According to r2SCAN+SOC, calcium-intercalated graphite (CaC6) has a density of states within about 0.2 eV of the Fermi energy of 0.192 states/eV per atom. At the DFT-LDA level, ZrTiNi2Ge4 (space group P4mm) (at 5 GPa) shows a density of states within about 0.2 eV of the Fermi energy of 0.651 states/eV per atom. According to HSE, MgZrGa2 (space group P4/mmm) has a density of states within about 0.2 eV of the Fermi energy of 0.258 states/eV per atom and a mean Fermi speed of 8.101 10⁵ m/s. At the optB86b-vdW level, SrMgZrPt2 (space group I-4m2) shows a density of states within about 0.2 eV of the Fermi energy of 0.780 states/eV per atom. According to HSEsol, Lu2RuP (space group Amm2) has a density of states within about 0.2 eV of the Fermi energy of 0.406 states/eV per atom and a mean Fermi speed of 4.363 10⁵ m/s. At the r²SCAN level, HfNi2Si2 (space group I4/mmm) (at 10 GPa) shows a density of states within about 0.2 eV of the Fermi energy of 0.492 states/eV per atom. At the AM05 level, AgAl (space group P42/mmc) shows a density of states within about 0.2 eV of the Fermi energy of 0.299 states/eV per atom. According to HSEsol, Y2Ir6B (space group Fm-3m) has a density of states within about 0.2 eV of the Fermi energy of 0.330 states/eV per atom. According to mBEEF, ordered FeSn0.5Ge0.5 (space group Fm-3m) (lattice fixed to that of Fe2AlGe) has a density of states within about 0.2 eV of the Fermi energy of 0.447 states/eV per atom, a mean Fermi speed of 1.831 10⁵ m/s and a highest spin moment of any atom of 0.000 μB. At the GGA-PBEsol level, Ti4CdC2P (space group P-6m2) shows a density of states within about 0.2 eV of the Fermi energy of 0.645 states/eV per atom, a Voigt–Reuss–Hill shear modulus of 76.87 GPa, a polycrystalline Young's modulus (Hill) of 196.6 GPa, a stiffness matrix element C11 of 267.6 GPa, a stiffness matrix element C12 of 95.99 GPa and a stiffness matrix element C13 of 86.55 GPa. According to GGA-PBEsol, Ge9C (space group R3m) (lattice fixed to that of Si9C) has a density of states within about 0.2 eV of the Fermi energy of 0.089 states/eV per atom. According to WC, SrSi2 (space group P63mc) has a density of states within about 0.2 eV of the Fermi energy of 0.150 states/eV per atom.